## Ir(cyclo[CCH2CH2CHCHCH2CH2CH])(MeCp) adsorbed on Ir(100)
rev-vdW-DF2 results
remark: an adsorbate's ring lies on the surface, and has nearly left its metal
shortest adsorbate-surface Ir-Ir bond length: 2.66 angstrom
shortest interfacial C–Ir bond, adsorbate C to surface Ir: 2.06 angstrom
longest C-C bond length in the adsorbate: 1.54 angstrom
r$_{max}$(Ir–C), adsorbate-internal bonds: 2.23 angstrom